Calculated properties

Compound & Symmetry & Case & Theory & Result \\
\hline
tetragonal RuNi3Al4 & P4/mmm & platinum incorporated on the nickel sublattice (next to 8 Al and 6 Ni), 1 in every 12 substituted & HSE06 & density of states within about 0.4 eV of the Fermi energy 0.258 states/eV per atom \\
monoclinic Au2Cu8Ge & C2/m & - & HISS & density of states within about 0.4 eV of the Fermi energy 0.220 states/eV per atom \\
monoclinic Ba3PdPt2Mn3Ga3 & Cm & - & PBEsol & density of states within about 0.4 eV of the Fermi energy 0.684 states/eV per atom; electron spin polarization in an energy window around EF -28.82 %; largest local magnetic moment (spin contribution) 3.362 Bohr magnetons; BaPdMnGa–BaPtMnGa mixing energy (R3m endmembers as reference) -0.549 meV per atom \\
cubic NbN & Pm-3m & - & PBEsol & density of states within about 0.4 eV of the Fermi energy 0.709 states/eV per atom \\
orthorhombic V4AlC2 & Cmcm & boron incorporated on the carbon sublattice, 1 in every 12 substituted & PBEsol & density of states within about 0.4 eV of the Fermi energy 0.631 states/eV per atom \\
trigonal TaNb9C5 & P3m1 & - & optB88-vdW & density of states within about 0.4 eV of the Fermi energy 0.491 states/eV per atom \\
hexagonal Hf6GaSb2 & P-62m & - & r2SCAN & density of states within about 0.4 eV of the Fermi energy 0.349 states/eV per atom; G_VRH 66.15 GPa; polycrystalline Young's modulus (Hill) 169.3 GPa; stiffness matrix element C11 225.8 GPa; stiffness matrix element C12 90.82 GPa; stiffness matrix element C13 90.47 GPa \\
trigonal Co2Al2Ge & P-3m1 & neutral germanium-on-aluminum antisite, calculated in a cell of 30 atoms & HSE12s & density of states within about 0.4 eV of the Fermi energy 0.388 states/eV per atom \\